Q: What does r2SCAN meta-GGA give for SrCa2F6 in I4/mmm (at 300 K)?
A: The κL along a in a single 100 nm grain is 5.0 W m-1 K-1, the κL along b in a single 100 nm grain is 5.0 W m-1 K-1 and the phonon thermal conductivity in the c direction inside one 100 nm grain is 3.1 W m-1 K-1.